DFT results

methylated amorphous SiO2 as a model for SiOCH, with 2.8 Si–CH3 nm⁻² and 1.4 OH nm⁻², bis(cyclopentadienyl)ruthenium adsorbed on a full inhibitor layer of butylphosphonic acid (bound by BuPO3H2 + OH* → PC4H10O3* + H2O; 0.7 per nm²), 1.45 nm² cell, gas at 10 Pa by transition-state theory on optB88-vdW//r2SCAN+rVV10 (remark: not checked against measurements; one patch of a glass that a learned potential made; the slab may have a lower form; with estimated vibrations) -> log10 of the equilibrium fractional coverage by the intact molecule at 250 °C, ignoring reactions -4.3
amorphous Si3N4 with 4.3 NH2 and 4.3 NH per nm², aniline adsorbed, 1.16 nm² cell, gas at 10 Pa by transition-state theory on r2SCAN+rVV10 (remark: not checked against measurements; one patch of a glass that a learned potential made; the reference surface relaxed to a lower form; the slab has a lower form) -> log10 of the equilibrium fractional coverage by the intact molecule at 250 °C, ignoring reactions -5.2
pristine Ru(0001), tricarbonyl(1,3-cyclohexadiene)ruthenium adsorbed on a full inhibitor layer of ethanol (bound by EtOH → C2H5O* + ½ H2; 5.7 per nm²), less one molecule per cell,, 1.57 nm² cell, gas at 10 Pa by transition-state theory on r2SCAN+rVV10 (remark: not checked against measurements; it binds more strongly between the inhibitors; with estimated vibrations) -> log10 of the equilibrium fractional coverage by the intact molecule at 250 °C, ignoring reactions -8.4